Calculated properties

polar orthorhombic HfO₂ [Pca2₁], Zr on the Hf site, charge -1, spin 1/2, about C1 symmetry, nucleus: Hf with 7 O at 2.06 to 2.22 Å, 3.51 Å from the atom with the most spin by r2SCAN on HSE06 geometries (remark: hardly checked against measurements for such a metal; the electron may be partly the host's own; the isotropic part lacks core polarization) → isotropic component of the ¹⁷⁷Hf hyperfine tensor 23.2 MHz, axial part (A∥ − A_iso)/2 of the ¹⁷⁷Hf hyperfine tensor -0.74 MHz
CH4 adsorbed on α-quartz SiO2(10-10) with 7.6 vicinal silanols per nm², coverage 0.76 per nm², intact by HSE06-D3//r2SCAN+rVV10 (remark: the same calculation in r2SCAN+rVV10 missed its lab check) → adsorption energy (negative if bound) -0.14 eV